DFT results

## NiPdAs (space group Pnma)
r²SCAN results
absorption cross section per unit volume of a small sphere in water from 400 to 700 nm: 18 μm²/μm³
absorption cross section per unit volume of a small sphere in water from 700 to 1350 nm: 5.0 μm²/μm³

## orthorhombic La<sub>2</sub>RuIn (space group No. 63)
r²SCAN results
magnitude of e²qQ/h at the Ru site: 169 MHz
highest-frequency Ru NQR line: 50.6 MHz
EFG V<sub>zz</sub> (In): -16.2 ×10²¹ V/m²
electric field gradient asymmetry η at the indium nucleus: 0.12
magnitude of e²qQ/h at the In site: 303 MHz
highest-frequency In NQR line: 50.5 MHz

## orthorhombic Sc<sub>2</sub>Ni<sub>3</sub>Pd<sub>3</sub> (space group No. 47)
r²SCAN results
per-atom electron population of the occupied Sc(3d) states: 1.9
mean energy of the filled scandium 3d states measured from the Fermi level: -2.57 eV
per-atom electron population of the occupied Ni(3d) states: 8.9
mean energy of the filled nickel 3d states measured from the Fermi level: -1.50 eV
per-atom electron population of the occupied Pd(4d) states: 9.3
mean energy of the filled palladium 4d states measured from the Fermi level: -3.38 eV

## triclinic TlSi<sub>3</sub>BO<sub>8</sub> (space group No. 2)
r²SCAN results
mean Tl Bader volume: 29.5 Å^3
mean Si Bader volume: 2.7 Å^3
mean B Bader volume: 1.1 Å^3
mean O Bader volume: 16.0 Å^3

## cubic Sr<sub>2</sub>Ir (space group No. 225)
r²SCAN results
volume: 31.3 A^3/atom

## Hf4O (space group Cmce)
r²SCAN results
Fermi-level density of states: 0.43 per eV per atom

## monoclinic PuH<sub>2</sub>CP<sub>2</sub>O<sub>6</sub> (space group No. 12)
r²SCAN results
magnetic moment per atom: 0.33 μ_B/atom

## RuPdSb6 (space group C2/m)
r2SCAN+rVV10 results
formation energy: -0.28 eV atom⁻¹

## Al3Cu2Ce (space group P6/mmm)
r²SCAN results
avg. Bader charge (Ce): 1.38 e
avg. Bader charge (Cu): -1.55 e
avg. Bader charge (Al): 0.57 e

## orthorhombic SrPd<sub>6</sub>Cu<sub>6</sub> (space group No. 71)
r²SCAN results
EFG V<sub>zz</sub> (Sr): -0.55 ×10²¹ V/m²
electric field gradient asymmetry η at the strontium nucleus: 0.47
magnitude of e²qQ/h at the Sr site: 4.08 MHz
highest-frequency Sr NQR line: 0.668 MHz

## tetragonal RhPdGa<sub>2</sub> (space group No. 123)
r²SCAN results
volume: 14.1 A^3/atom

## rhombohedral Mg<sub>2</sub>Pt<sub>3</sub>O<sub>8</sub> (space group No. 166)
r²SCAN results
K<sub>0</sub>: 145 GPa

## K2UF6 (space group P-62m)
r2SCAN+U results
C11: 79.4 GPa
C12: 38.9 GPa
C13: 26.1 GPa
C33: 137 GPa
C44: 18.9 GPa

## orthorhombic LaErTe<sub>3</sub> (space group No. 63)
r2SCAN+rVV10 results
formation energy: -1.77 eV atom⁻¹

## Co6ErGe6 (space group P6/mmm)
r²SCAN results
Fermi-level density of states: 0.23 per eV per atom

## rhombohedral K<sub>4</sub>La<sub>3</sub>NpSe<sub>8</sub> (space group No. 166)
r2SCAN+rVV10 results
formation energy: -2.02 eV atom⁻¹

## Tl2Ti(IO3)6 (space group R-3)
r²SCAN results
per-atom electron population of the occupied Tl(6s) states: 1.9
band center ε_6s − E<sub>VBM</sub> of occupied Tl states: -1.90 eV
per-atom electron population of the occupied Tl(6p) states: 0.5
band center ε_6p − E<sub>VBM</sub> of occupied Tl states: -2.91 eV
per-atom electron population of the occupied Ti(3d) states: 1.9
band center ε_3d − E<sub>VBM</sub> of occupied Ti states: -3.70 eV

## tetragonal Sr<sub>2</sub>Pt<sub>4</sub>Ge<sub>3</sub>Si (space group No. 115)
r²SCAN results
free-carrier plasma frequency: 4.92 eV
v<sub>F</sub>,rms: 6.68 ×10⁵ m/s
bulk resistivity × electron mean free path: 13.9 ×10⁻¹⁶ Ω m²
smallest principal plasma frequency: 2.76 eV
largest principal plasma frequency: 5.70 eV
best-axis ρλ: 10.1 ×10⁻¹⁶ Ω m²

## tetragonal Ba<sub>2</sub>Ag<sub>4</sub>Ga<sub>3</sub>Ge (space group No. 115)
r²SCAN results
partial DOS of Ba 5d states at E<sub>F</sub> per eV and Ba atom: 0.71
partial DOS of Ag 4d states at E<sub>F</sub> per eV and Ag atom: 0.084
partial DOS of Ga 4s states at E<sub>F</sub> per eV and Ga atom: 0.061
partial DOS of Ga 4p states at E<sub>F</sub> per eV and Ga atom: 0.96
partial DOS of Ge 4s states at E<sub>F</sub> per eV and Ge atom: 0.037
partial DOS of Ge 4p states at E<sub>F</sub> per eV and Ge atom: 0.58

## orthorhombic Sr<sub>3</sub>Ni<sub>6</sub>Si<sub>2</sub>P<sub>4</sub> (space group No. 71)
r²SCAN results
lightness in the CIE L*a*b* color space: 73
CIELAB red-green coordinate a*: 3
b*: 15
chroma C*: 15

## HfIrAuZn (space group I-4m2)
r²SCAN results
Fermi-level density of states: 0.14 per eV per atom

## Tl2SrSiO4 (space group Pmn21)
HSE06 results
calculated smallest direct band-gap energy E<sub>g</sub>,dir: 1.90 eV
calculated E<sub>g</sub>^SOC: 1.64 eV
calculated minimum direct band gap with spin-orbit coupling: 1.84 eV

## tetragonal Mg<sub>2</sub>AgAu<sub>2</sub> (space group No. 127)
r²SCAN results
partial DOS of Ag 4d states at E<sub>F</sub> per eV and Ag atom: 0.033
partial DOS of Au 5d states at E<sub>F</sub> per eV and Au atom: 0.041

## BaPd2Al2 (space group I4/mmm)
r²SCAN results
EFG V<sub>zz</sub> (Ba): -1.84 ×10²¹ V/m²
electric field gradient asymmetry η at the barium nucleus: 0.00
magnitude of e²qQ/h at the Ba site: 10.5 MHz
highest-frequency Ba NQR line: 5.24 MHz
EFG V<sub>zz</sub> (Pd): -0.51 ×10²¹ V/m²
electric field gradient asymmetry η at the palladium nucleus: 0.00